Computed values

We ran HSE06 hybrid DFT on NpLi₈Se₆ (R3̄) and found that its theoretical E_g (direct) is 2.61 eV.

When MoKFr₂F₆ (Fm3̄m) is calculated with HSE06 hybrid DFT, the theoretical E_g (direct) is 4.11 eV.

When OsCu₂K₂O₆ (R3̄m) is calculated with HSE06 hybrid DFT, the theoretical E_g (direct) is 0.60 eV, the theoretical band gap including spin-orbit coupling is 0.36 eV and the theoretical min. direct gap (incl. SOC) is 0.41 eV.

We ran HSE06 hybrid DFT on TiSrF₆ (R3̄m) and found that its theoretical E_g (direct) is 6.71 eV and its theoretical band gap including spin-orbit coupling is 6.58 eV.